aqueous [TeO2(H3SiO4)(OH)3]²⁻, octahedral, singlet, ligand bound by 1 O, protonated at O ×3; ligand, in any protonation state: silicate
functional: ωB97M-V/SMD//B3LYP-D4 with 12 explicit outer waters
total intrinsic atomic orbital charge on the outer waters: -0.43 e

aqueous [Ir(C6H5N3)(H2O)5]³⁺, octahedral, singlet, ligand bound by 1 ring N, protonated at ring N; ligand, in any protonation state: benzotriazole
functional: ωB97M-V/SMD//B3LYP-D4 with 12 explicit outer waters
total intrinsic atomic orbital charge on the outer waters: 0.94 e

Ag(C2O4)(OH)²⁻ ion in water solution, linear, singlet, ligand bound by 1 carboxyl O; ligand, in any protonation state: oxalate
functional: ωB97M-V/SMD//B3LYP-D4 with 12 explicit outer waters
total intrinsic atomic orbital charge on the outer waters: -0.64 e

aqueous [Au(C3H4N2)2(H2O)2]³⁺, square planar, singlet, ligand bound by 2 ring N, protonated at ring N ×2; ligand, in any protonation state: pyrazole
functional: ωB97M-V/SMD//B3LYP-D4 with 12 explicit outer waters
total intrinsic atomic orbital charge on the outer waters: 0.77 e

[TaO(C2H3O2)2(OH)2(H2O)]− in water, octahedral, singlet, ligand bound by 2 carboxyl O; ligand, in any protonation state: acetate
functional: ωB97M-V/SMD//B3LYP-D4 with 12 explicit outer waters
total intrinsic atomic orbital charge on the outer waters: -0.25 e

aqueous [WO2(C2HO4)(C2O4)(OH)]²⁻, octahedral, singlet, ligand bound by 3 carboxyl O, protonated at carboxyl O; ligand, in any protonation state: oxalate
functional: ωB97M-V/SMD//B3LYP-D4 with 12 explicit outer waters
total intrinsic atomic orbital charge on the outer waters: -0.39 e

[Cr(C2H8NO)(OH)(H2O)4]³⁺ complex in water, octahedral, quartet, ligand bound by 1 alcohol OH, protonated at amine N and coordinated alcohol O; ligand, in any protonation state: ethanolamine
functional: ωB97M-V/SMD//B3LYP-D4 with 12 explicit outer waters
total intrinsic atomic orbital charge on the outer waters: 0.77 e

aqueous-phase [Ru(C4H3O6)(OH)(H2O)2], octahedral, triplet, ligand bound by 1 alcohol O and 2 carboxyl O, protonated at alcohol O; ligand, in any protonation state: L-tartrate
functional: ωB97M-V/SMD//B3LYP-D4 with 12 explicit outer waters
total intrinsic atomic orbital charge on the outer waters: 0.18 e